{"compound": "In4AsNSb2", "space_group": "Pm", "method": "N12", "mixing energy relative to In2AsSb and In2NSb in the Pmc21 structure [meV atom⁻¹]": 46.05}